DFT results

HF-facilitated hydrolytic rupture of the germanium–fluorine bond of [GeF4-F]⁻ under aqueous conditions, associative pathway, 3 additional explicit waters, etchant concentration 1 mol/L by ωB97M-V/SMD//B3LYP-D4 (remark: this method missed its lab check) => in vacuo electronic energy contribution to the free energy of activation at 25 °C -35.6 kJ mol⁻¹, implicit solvation term in ΔG‡ (25 °C) 122.7 kJ mol⁻¹, zero-point vibrational energy (ZPVE) contribution to the Gibbs energy of activation at 25 °C -12.4 kJ mol⁻¹, thermal enthalpy term ΔH‡_therm of the Gibbs energy of activation at 25 °C -1.6 kJ mol⁻¹, ΔG‡ − ΔH‡ at 25 °C (entropic term, −TΔS‡) 0.8 kJ mol⁻¹